Simulation summary

When Rb$_4$HBr$_2$Cl [P2/m, no. 10] is calculated with r²SCAN+rVV10, the EFG tensor eigenvalue V$_{zz}$ for H is -0.01 ×10²¹ V/m², the hydrogen electric field gradient (EFG) asymmetry parameter is 0.09, the modulus of the hydrogen nuclear quadrupole coupling e²Qq/h is 0.0007 MHz, the highest NQR transition frequency for H is 0.0006 MHz, the EFG tensor eigenvalue V$_{zz}$ for Cl is -0.61 ×10²¹ V/m² and the chlorine electric field gradient (EFG) asymmetry parameter is 0.50.
We ran DFT-r2SCAN on La7Ni2Ag [P4/mbm] and found that its EFG tensor eigenvalue V$_{zz}$ for Ni is 6.18 ×10²¹ V/m², its nickel electric field gradient (EFG) asymmetry parameter is 0.50, its modulus of the nickel nuclear quadrupole coupling e²Qq/h is 24.2 MHz, its highest NQR transition frequency for Ni is 12.6 MHz, its EFG tensor eigenvalue V$_{zz}$ for Ag is 3.29 ×10²¹ V/m² and its silver electric field gradient (EFG) asymmetry parameter is 0.00.
When C5H5O3N [P-1] is calculated with r²SCAN+rVV10, the EFG tensor eigenvalue V$_{zz}$ for N is 11.3 ×10²¹ V/m², the nitrogen electric field gradient (EFG) asymmetry parameter is 0.83, the modulus of the nitrogen nuclear quadrupole coupling e²Qq/h is 5.58 MHz and the highest NQR transition frequency for N is 5.34 MHz.
When Cu2ZnSiSe4 [I-4] is calculated with DFT-r2SCAN, the EFG tensor eigenvalue V$_{zz}$ for Se is 24.0 ×10²¹ V/m² and the selenium electric field gradient (EFG) asymmetry parameter is 0.31.
We ran r²SCAN+rVV10 on the copper hafnium telluride Cu$_3$HfTe$_4$ [P-43m, no. 215] and found that its EFG tensor eigenvalue V$_{zz}$ for Cu is -0.81 ×10²¹ V/m², its copper electric field gradient (EFG) asymmetry parameter is 0.00, its modulus of the copper nuclear quadrupole coupling e²Qq/h is 4.32 MHz, its highest NQR transition frequency for Cu is 2.16 MHz, its EFG tensor eigenvalue V$_{zz}$ for Hf is 0.00 ×10²¹ V/m² and its EFG tensor eigenvalue V$_{zz}$ for Te is -20.1 ×10²¹ V/m².
When Nb$_2$RbPS$_{10}$ [Pc, no. 7] is calculated with DFT-r2SCAN, the EFG tensor eigenvalue V$_{zz}$ for Rb is 3.16 ×10²¹ V/m², the rubidium electric field gradient (EFG) asymmetry parameter is 0.64, the modulus of the rubidium nuclear quadrupole coupling e²Qq/h is 10.2 MHz, the highest NQR transition frequency for Rb is 5.45 MHz, the EFG tensor eigenvalue V$_{zz}$ for P is -2.74 ×10²¹ V/m² and the phosphorus electric field gradient (EFG) asymmetry parameter is 0.81.
When LaAu$_3$Al$_4$ intermetallic [P4/mmm, no. 123] is calculated with DFT-r2SCAN, the EFG tensor eigenvalue V$_{zz}$ for La is 11.0 ×10²¹ V/m², the lanthanum electric field gradient (EFG) asymmetry parameter is 0.00, the modulus of the lanthanum nuclear quadrupole coupling e²Qq/h is 54.7 MHz, the highest NQR transition frequency for La is 11.7 MHz, the EFG tensor eigenvalue V$_{zz}$ for Al is 0.76 ×10²¹ V/m² and the aluminum electric field gradient (EFG) asymmetry parameter is 0.81.
When the silver lead osmium chloride Ag$_2$PbOsCl$_8$ [P2/m, no. 10] is calculated with r²SCAN+rVV10, the EFG tensor eigenvalue V$_{zz}$ for Ag is 4.50 ×10²¹ V/m², the silver electric field gradient (EFG) asymmetry parameter is 0.69, the EFG tensor eigenvalue V$_{zz}$ for Pb is 24.9 ×10²¹ V/m² and the lead electric field gradient (EFG) asymmetry parameter is 0.03.